r²SCAN+rVV10 predicts that Cu(001) deposited on polar orthorhombic hafnia-structured HfO2(210) (remark: this method failed a lab check: a work of adhesion's change between two substrates) has a work of separation of 1.23 J/m², a work of adhesion (at most twice the metal's surface energy) of 1.23 J/m² and a contact angle of 113 degrees.
r²SCAN+rVV10 with HSE06 band edges gives a CuCl(110)/Ga2AsP(112) [zincblende (110)] stack, fit 2 (remark: not checked against measurements) a valence offset (film less substrate) of -0.49 eV and a conduction offset (film less substrate) of 0.12 eV.
HSE06+SOC predicts that the Al0.8125In0.1875Sb/AlSb heterojunction on a (001) GaSb substrate has an electron barrier from the first layer into the second of 0.007 eV, a hole barrier from the first layer into the second of 0.141 eV, a calculated first layer's gap of 1.307 eV and a calculated second layer's gap of 1.456 eV.
r2SCAN predicts that the Nb3Ir/Si(110) contact has an interface energy of 0.38 J/m².
r²SCAN+rVV10 gives Sn(100) deposited on ZrO2-terminated BaZrO3(001) a spacing of 2.56 Å.
r²SCAN+rVV10 predicts that Pt(001) on PbWO4(101) (scheelite structure) has a spacing of 2.14 Å.
HSE06+SOC gives AlAs0.625P0.375/In0.5625Al0.4375P on GaAs(001) an electron barrier from the first layer into the second of 0.257 eV, a hole barrier from the first layer into the second of 0.012 eV, a calculated first layer's gap of 1.935 eV and a calculated second layer's gap of 2.203 eV.
r²SCAN+rVV10 predicts that Pt(111) deposited on N-terminated Ta2N(11−21) (remark: this method failed its lab check) has a work of separation of 3.14 J/m², a work of adhesion (at most twice the metal's surface energy) of 3.14 J/m² and a contact angle of 60 degrees.
r²SCAN+rVV10 with HSE06 band edges gives TaO2(100) on a zinc-blende BN(110) substrate (remark: this method failed a lab check: a barrier's change between two metals on one substrate) an electron barrier of 3.39 eV and a hole barrier of 2.40 eV.
r²SCAN+rVV10 with HSE06 band edges gives I4/mmm Ba3In2O6(001) on P4/nmm BaHBr(001) a valence offset (film less substrate) of 1.24 eV and a conduction offset (film less substrate) of -0.73 eV.
r²SCAN+rVV10 predicts that Cd(0001) on TiO2-ended SrTiO3(001) (cubic perovskite structure) has a spacing of 2.68 Å.
r²SCAN+rVV10 predicts that P63/mmc Ru2B3(10-11) on I-42m Cu2HgSiTe4(001) (remark: this method failed a lab check: work of separation) has a work of separation of 1.70 J/m².